tetragonal Na₂ZnSiS₄ [#82], at 2 GPa by HSE → effective mass of electrons 0.29 m_e